Simulation summary

## CaGa₂As₂O₇ (R32)
PBEsol results
direction-averaged optical dielectric constant: 3.424
zero-frequency electronic refractive index (directional average): 1.850
extraordinary minus ordinary refractive index: -0.122
lowest optical-branch frequency at the BZ center (negative for an imaginary mode): -27.10 cm-1

## Cs₂SiCl₅Br (I4mm), lattice fixed to that of Cs₂GeCl₅Br
PBEsol+D3 results
calculated bandgap: 2.72 eV

## GaAl3N4 (P-4m2), -1.2% biaxial strain in the (001) plane
r2SCAN results
volume per atom: 10.5 Å3/atom

## Ga₆N₃PAs₂ (P31m)
PBEsol results
Debye temperature ΘD from the average sound velocity: 388.8 K

## In₄BAs₃Sb₂ (Cm)
PBEsol results
volume per atom: 26.8 Å3/atom

## MgCa₂F₆ (P3̄1m)
PBEsol results
static εr: 7.1

## HgZn₃S₂Se₂ (Cmm2)
r2SCAN-L results
enthalpy of formation: -0.67 eV atom⁻¹

## In₂AlP₂As (I4̄m2)
SG4 results
enthalpy of formation: -0.24 eV atom⁻¹

## Ti₂VSi₂ (P4/mbm), -1% [110] uniaxial strain
MACE-MPA-0 (machine-learned potential) results
E_strain: 1.068 meV per atom
stress along the uniaxial loading direction (positive for tension): -2.343 GPa

## Ge₂TeSe₆ (C2/m)
vdW-DF-cx results
average DOS within approximately ±0.2 eV of the Fermi level: 0.182 states/eV per atom

## RuPt (R-3m)
r2SCAN results
lowest optical-branch frequency at the BZ center (negative for an imaginary mode): 58.20 cm-1

## BaNi₂Si (R3̄m)
PBEsol results
electrical resistivity at 300 K: 19.0 micro-ohm cm